DFT results

According to DFT-PBEsol, diffusion of the Si self-interstitial along the coincidence interface of C54 TiSi2(001) with Si-terminated 3C-SiC(111) (3:7 commensurate surface cells, twist angle 10.7°, in-plane strains of 1.6% and 1% in SiC, axes chosen so that a < b < c) (remark: the same calculation in r2SCAN missed its lab check; an idealized interface; may depend on the cell's width) has an E_segr vs the same defect in bulk TiSi2 (<0 = bound) of -0.51 eV.
According to DFT-r2SCAN, an O atom (bonded to 3 In and 1 Zn; 2.79 Å from the defect) at an O vacancy holding one H (charge +1; as H on metal; the missing O was bonded to 3 In and 1 Zn; nearest metals In at 2.1 Å, In at 2.2 Å, Zn at 2.4 Å, In at 2.8 Å and In at 3.4 Å) in a-In–Ga–Zn–O with cation ratio In:Ga:Zn = 10:1:1 (remark: not checked against measurements; a learned potential made the glass; without the cell's charged background, about 0.2 eV higher per unit of positive charge; with the core hole its sign may differ) has an O 1s XPS binding energy shift (initial-state approximation) referenced to the mean of all O sites in the defect-free film of 0.02 eV and an initial-state contribution to the O 1s binding energy shift, referenced to the same atom with no defect present of 0.30 eV.
According to RPBE//rev-vdW-DF2, the surface reaction acac(ads) + O(ads) → CH3C(O)CHC(CH2)O(ads) + OH(ads) on Ru(10-15) (acac: acetylacetonate) (remark: not checked against measurements) has a ΔE_rxn (species adsorbed separately) of 0.47 eV.
According to r2SCAN+rVV10, H2O adsorbed on a full inhibitor layer of butylphosphonic acid (bound by BuPO3H2 + OH* → PC4H10O3* + H2O; 5.4 per nm²) on amorphous Al2O3 with 7.2 OH/nm² (1.11 nm² of surface per supercell) (remark: one patch of a glass that a learned potential made; the reference surface relaxed to a lower form; the slab has a lower form) has a μ_cell(after adsorption) − μ_cell(before adsorption), positive for the positive end outward of -0.09 e Å, a zero-point vibrational energy correction to E_ads of 0.10 eV and an entropy change upon adsorption within the harmonic approximation, T = 250 °C, p = 1 bar of -139 J/(mol K).